First-principles data

Ni₆BSi₂ in P-62m / PBE / lattice parameter a 6.128 angstrom / length of lattice vector c 2.861 angstrom / mass density 7.479 g cm⁻³ / average nearest-neighbor distance ⟨dNN⟩ 2.237 angstrom / shortest Ni–neighbor distance in the first coordination shell 2.071 angstrom / maximum distance from Ni to its first-shell neighbors 2.861 angstrom; vs measured: a = 6.105, c = 2.895 Å (Fe2P type)
Sr₂TiVTe₆ in P-3m1 / PBEsol / volume per atom 28.8 A^3/atom